Computed values

Hf3Zr2C2N3 (Cm, No. 8), chlorine substitutional on carbon (next to 3 Hf and 3 Zr), 1 in 6 by HSE12 -> average DOS within approximately ±0.4 eV of the Fermi level 0.213 states/eV per atom
GeSb2Te4 (GST124) (R-3m, No. 166), iodine substitutional on tellurium (next to 3 Ge and 3 Te), under +1.5% of biaxial strain in the (0001) plane (on the ordered crystal's own axes), 6.25% I by r²SCAN -> average DOS within approximately ±0.4 eV of the Fermi level 0.399 states/eV per atom